First-principles data

an SnS-type monolayer of PbGeTe2 (Ge and Te above, Pb and Te below), relaxed from a polar start by r²SCAN+rVV10 (remark: not checked against measurements; another form is lower than the polar one) → mean effective charge of a metal cation over its polar off-centre shift 5.3 e